## Mo in Im$\bar{3}$m, ledge along [01$\bar{1}$] characteristic of vicinal planes tilted towards (111) from the (211) face, not reconstructed, height of one monolayer
PBEsol results
remark: not checked against measurements; not converged with the slab's thickness or the k-mesh; not resolved from the numerical error
step-step repulsion strength A (energy per length A/w² at step spacing w): -401 meV Å

## gas-phase negative ion formation via e⁻ + C$_5$F$_{10}$O → CF$_3$C(O)C(CF$_3$)$_2$ + F⁻, parent molecule: perfluoro(3-methyl-2-butanone)
ωB97M-V//ωB97X-D3(BJ) results
remark: not checked against measurements
0 K thermochemical threshold energy: 1.11 eV

## In-Ga-O in the amorphous phase (In:Ga at. ratio 1:1), O atom (bonded to 2 In and 1 Ga; 2.71 Å from the defect) at interstitial H (charge +1; as a hydroxyl; nearest metals In at 2.6 Å, Ga at 2.8 Å, In at 2.8 Å, Ga at 3.0 Å and Ga at 3.0 Å)
r2SCAN results
remark: such values missed their lab check; a learned potential made the glass
¹⁷O quadrupolar coupling constant C_Q: 4.14 MHz
EFG asymmetry parameter η: 0.51

## amorphous oxide with a metal composition of In:Ga:Zn = 5:1:6, H atom (neighbours In at 1.80 Å (which has 4 O), Zn at 1.90 Å (4 O); nearest O at 2.42 and 2.49 Å) at an O vacancy holding one H (charge +1; as H on metal; the missing O was bonded to 2 In and 2 Zn; nearest metals Zn at 2.0 Å, In at 2.3 Å, Zn at 2.4 Å, In at 2.5 Å and Zn at 2.9 Å)
HSE06 on r2SCAN geometries results
remark: such values missed their lab check, which had only other elements; a learned potential made the glass
²H quadrupole coupling constant C_Q: 0.045 MHz
EFG asymmetry parameter η: 0.53

## gaseous MnH(CO)4⁻, doublet, anion of: tetracarbonylhydridomanganese
ωB97X-D3(BJ) results
internuclear separation R(Mn–H): 1.598 Å
minimum center–ligand bond length r(Mn–C): 1.778 Å
maximum centre-to-ligand Mn–C distance: 1.813 Å
C-Mn-C bond angle (min.): 97 °
maximum C-Mn-C angle: 155 °
min ∠C-Mn-H: 80 °

## OH-terminated amorphous Al$_2$O$_3$ (7.2 OH nm⁻²), Mo(CO)6 adsorbed on a full inhibitor layer of isopropanol (bound by iPrOH + OH* → C3H7O* + H2O; 3.6 per nm²), less one molecule per cell,, cell footprint 1.11 nm²
transition-state theory on rev-vdW-DF2//r2SCAN+rVV10 results
remark: not checked against measurements; one patch of a glass that a learned potential made; the slab has a lower form; with estimated vibrations
k$_B$ T² d ln k$_{des}$/dT for molecular desorption at 250 °C: 0.38 eV
log10 of the first-order rate constant for molecular desorption in s⁻¹ at 150 °C: 11.9
log10 of the first-order rate constant for molecular desorption in s⁻¹ at 250 °C: 12.7

## gaseous tris(acetylacetonato)aluminium (Al(acac)3), C atom (bonded to H and 2 C; one of 3 alike), free molecule
RPBE ΔSCF on r2SCAN+rVV10 geometries results
remark: its lab check passed, but lacked some of these elements
C 1s binding energy (referenced to the vacuum level, calibrated to one measured line): 289.25 eV
C 1s binding energy shift relative to C bonded to 4 H in gas-phase CH$_4$: -1.59 eV

## a-In-Ga-Zn-O (In:Ga:Zn = 1:1:2) containing an H_i defect, model 7 (162 atoms/cell), Fermi level at E$_C$, reservoir ½H$_2$
HSE06 results
remark: a learned potential made the glass; not checked against measurements; corrected for the glass's own relaxation
formation energy of the energetically most favourable site, charge +1: -0.95 eV

## the reaction Rh(CH3NC(CH3)NCH2)* → Rh* + CH3NC(CH3)NCH2* on Al/Rh-terminated RhAl(110)
harmonic transition-state theory on rev-vdW-DF2 results
remark: this method missed its lab check on barriers; an earlier saddle may be higher
lg(k$_{fwd}$/s⁻¹) at 200 °C: 8.7
lg(k$_{fwd}$/s⁻¹) at 300 °C: 9.3
lg(k$_{fwd}$/s⁻¹) at 400 °C: 9.8
log10 of the reverse rate constant in s⁻¹ at 300 °C, per site at unit coverages: 9.4

## Si2 Ti1 in Fddd, Co solute, rich limits from the elemental reference phases or the onset of spontaneous vacancy formation, neglecting secondary compound phases
RPBE on r2SCAN geometries results
remark: the same calculation in r2SCAN missed its lab check; this route is in doubt
activation energy for Ti-vacancy-mediated diffusion at equilibrium under Ti-rich conditions, referenced to the most stable site: 8.48 eV
Q (V_Si mechanism, equilibrium, Ti-rich, from the most stable site): 1.87 eV
Q (V_Ti mechanism, equilibrium, Si-rich, from the most stable site): 5.77 eV
activation energy for Si-vacancy-mediated diffusion at equilibrium under Si-rich conditions, referenced to the most stable site: 3.80 eV

## HCl adsorbed on Cl-terminated Ge(111), with one Cl on each top Ge atom, adsorbed without dissociation, 0.80/nm²
ωB97M-V//r2SCAN+rVV10 results
remark: not checked against measurements
E$_{ad}$ (negative values indicate attraction to the surface): -0.15 eV

## oxidation of the Ge-H bond in the SiGe cluster model Ge(SiH$_3$)$_2$(OH)-H by aqueous peracetic acid, oxidation in a single elementary step, 1 molar etchant, 3 more waters included explicitly
r2SCAN-D4/SMD//B3LYP-D4 results
remark: this method missed its lab check; the change with temperature is unreliable; B3LYP-D4 and ωB97M-V disagree, so the saddle may be misplaced; ωB97M-V's barriers for Ge and SiGe are far above those from measured etch rates
log10(k$_{Eyring}$/s⁻¹) per bond at 80 °C with 1 mol/L etchant: 2.5